| Crystal | Method | Result |
|---|---|---|
| W Σ3(112) GB with interstitial F (site 1) and substitutional Si (large-volume site) in a 2× supercell | PET-MAD (a learned potential) | segregation energy per defect -1.40 eV; excess volume 0.955 Å |
| O/Ag(111) (ε = +5%) | r²SCAN (VASP, free layers: 2, k points: 12, layers: 4) | O adsorption energy at 1/4 ML -0.758 eV; change in work function at 1/4 ML 1 eV |
| (20-23) ruthenium grain boundary with oxygen atoms occupying interstices 1 and 3 | LDA (VASP, on a learned potential's structure) | segregation energy per defect -1.67 eV |
| a Σ3(112) grain boundary in Cu with its tight atom taken out, in a 2-fold cell | LDA (CP2K, on a learned potential's structure) | specific resistance 0.172 fΩ m² |
| S-doped Mo Σ13(510) GB (interstitial site 1) | PET-MAD (a learned potential, grain ang: 18, relaxed ang: 14) | segregation energy per defect -2.85 eV; boundary energy -0.133 J/m²; excess volume 0.466 Å |
| Cu Σ11(113) GB + C_i (site 1, 4× supercell) | LDA (SIESTA, unrelaxed, minimal basis) | specific resistance 0.3719 fΩ m² |
| oxygen on the (0001) face of ruthenium after a 3-langmuir dose of O2 at 300 K | kinetic Monte Carlo on PET-MAD (a learned potential) | oxygen coverage 0.55 ML |
| oxygen on a monolayer of Pt on Ag(111) at -3% strain | PET-MAD (a learned potential) | O adsorption energy at 1/4 ML -2.13 eV; O adsorption energy from 1/4 to 1/2 ML -1.24 eV; O adsorption energy from 1/2 to 1 ML 0.108 eV; upright O vibration at 1/4 ML 430 cm⁻¹ |
| O adsorbed on monolayer Cu on Zn(0001) | r²SCAN (VASP) | O adsorption energy at 1/4 ML -1.86 eV; O adsorption energy from 1/4 to 1/2 ML -0.872 eV; O adsorption energy from 1/2 to 1 ML 0.856 eV; change in work function at 1/4 ML 0.35 eV; upright O vibration at 1/4 ML 442 cm⁻¹ |
| As-doped a-Ti0.50Si0.50/Si contact (sample 11, dopant on Si site 2 in plane 4, with 4 Si neighbors) | HSE06 with spin–orbit coupling | segregation energy from the bulk -0.49 eV; shift of the electron barrier -0.479 eV |
| a Σ27(115) grain boundary in Rh with Cl in hole 1 and O in hole 3 and Si for its tight atom | DFT-r2SCAN | segregation energy per defect -1.39 eV; boundary energy -2.15 J/m²; excess volume 1.93 Å; specific resistance 0.757 fΩ m² |
| As for Si in plane 1 (site 1, with 1 Mo and 4 Si as neighbours) at a contact of amorphous Mo0.33Si0.67 on Si, sample 1 | r²SCAN (VASP, relaxed) | segregation energy from the bulk -0.361 eV; shift of the electron barrier -0.0699 eV; volume added by the dopant 4.27 Å³ |
| C-segregated Σ3(112) Mo GB (2-fold cell, interstitial site 1) | r²SCAN (our DFT code, on a learned potential's structure) | specific resistance 0.8204 fΩ m² |
| Σ3(111) grain boundary in Mo, second form, with its roomy atom taken out, in a 2-fold cell | LDA (SIESTA, on a learned potential's structure, single-ζ) | specific resistance 0.7871 fΩ m² |
| Σ9(221) iridium bicrystal with hydrogen impurities occupying interstitial voids 1 and 2 of the boundary | PET-MAD (a learned potential) | segregation energy per defect -0.742 eV; excess volume 0.425 Å |
| O/Hf(0001) (ε = +2.4%) | the mean of r²SCAN and BEEF-vdW | O adsorption energy at 1/4 ML -6.30 eV; O adsorption energy from 1/4 to 1/2 ML -6.14 eV; O adsorption energy from 1/2 to 1 ML -5.41 eV; change in work function at 1/4 ML -0.29 eV; upright O vibration at 1/4 ML 426 cm⁻¹; energy of swapping the top two layers under oxygen 0.00 eV/atom |
| lithium diffusing through the Si⁰-Si³⁺-O linkage in model H of the SiO2/Si(110) interface (entry 52, with Si-Si distance 2.31 Å and Si-O-Si bond angle 146°) | PET-MAD (a learned potential) | energy change in the hop -0.455 eV; migration barrier 0.0728 eV |
| H3Si-SiH3 bond activation by insertion of AlI | OrbMol (a learned potential, on PBE0 structures) | insertion barrier 137.82 kJ/mol; reaction energy -56.15 kJ/mol; singlet-triplet gap of the attacker 121.99 kJ/mol |
| Ga for Si in plane 2 (site 1, with 4 Si as neighbours) at a contact of amorphous Ti0.33Si0.67 on Si, sample 1 | a tunnelling model on r²SCAN (VASP, relaxed) | log10 of the contact resistivity in Ω cm² -9.20 |
| O adsorbed on monolayer Al on Ag(111) | HSE06 (our DFT code) | O adsorption energy at 1/4 ML -4.04 eV; O adsorption energy from 1/4 to 1/2 ML -4.85 eV |
| H3Si-SiH3 bond activation by insertion of Ga(SiH3) | CCSD(T) (PySCF, jul-cc-pV(D+d)Z) | insertion barrier 80.18 kJ/mol; singlet-triplet gap of the attacker 150.44 kJ/mol |
| Si-site Ga at the junction of amorphous Ti0.62(Si,Ge)0.38 with Si0.5Ge0.5 (sample no. 3, layer 2, site no. 1, local environment: 1 Ge, 3 Si) | a tunnelling model on HSE06 with spin–orbit coupling | log10 of the contact resistivity in Ω cm² -9.02 |
| S for Si in plane 1 (site 2, with 2 Ti and 3 Si as neighbours) at a contact of amorphous Ti0.50Si0.50 on Si, sample 6 | r²SCAN (VASP, relaxed) | segregation energy from the bulk -2.03 eV; shift of the electron barrier -0.0682 eV; volume added by the dopant -2.97 Å³ |
| In-doped a-Pt0.50Si0.50/Si contact (sample 3, dopant on Si site 1 in plane 4, with 4 Si neighbors) | r²SCAN (VASP, relaxed, k points: 4, spin orbit: False) | segregation energy from the bulk -0.2 eV; shift of the electron barrier -0.156 eV; volume added by the dopant 10.4 Å³ |
| O2 on clean Co(0001) | r²SCAN (VASP) | O2 dissociation barrier 0.00 eV; O2 dissociative adsorption energy -5.24 eV; work function before O2 arrives 5.04 eV |
| O-covered Re monolayer on Re/V(110) under a strain of +5.5% | the mean of r²SCAN and BEEF-vdW | O adsorption energy at 1/4 ML -3.72 eV; O adsorption energy from 1/4 to 1/2 ML -3.43 eV; energy of swapping the top two layers under oxygen 0.00 eV/atom |
| copper migrating along the Si(0)-Si(III)-O linkage at the interface between (111) silicon and SiO2 (model E, entry 33, 2.43 Å Si-Si bond, 131° Si-O-Si bridge angle) | PET-MAD (a learned potential) | formation energy relative to the atom in crystalline Si 0.33 eV; migration barrier 1.84 eV |
| O adsorbed on monolayer Pd on Au(111) | r²SCAN (VASP, four layers) | O adsorption energy at 1/4 ML -1.51 eV; O adsorption energy from 1/4 to 1/2 ML -1.12 eV; O adsorption energy from 1/2 to 1 ML 0.198 eV |
| Se-doped a-Ti0.50Si0.50/Si contact (wide-cell sample 1, dopant on Si site 8 in plane 5, with 4 Si neighbors) | a tunnelling model on HSE06 with spin–orbit coupling | log10 of the contact resistivity in Ω cm² -9.45 |
| B hopping along Si³⁺-O-Si³⁺ at a Si(110)/SiO2 interface, model E (across 21: Si-O-Si 139°) with charge +1 | HSE06 (CP2K, on a learned potential's structure) | formation energy relative to the atom in crystalline Si and a host with the same charge 1.36 eV; energy change in the hop -0.113 eV |
| atomic oxygen on the Re(0001) surface | BEEF-vdW (VASP) | O adsorption energy at 1/4 ML -3.44 eV; O adsorption energy from 1/4 to 1/2 ML -3.35 eV; O adsorption energy from 1/2 to 1 ML -3.05 eV |
| atomic oxygen on a Pt monolayer on Zn/Pt(111) at a strain of +3% | PET-MAD (a learned potential) | O adsorption energy at 1/4 ML -1.88 eV; O adsorption energy from 1/4 to 1/2 ML -1.06 eV; O adsorption energy from 1/2 to 1 ML 0.304 eV; upright O vibration at 1/4 ML 425 cm⁻¹ |